Calculated properties

With r2SCAN meta-GGA, we obtain for TiCu2Al [P4/mmm] a formation energy from the elements of -0.24 eV per atom.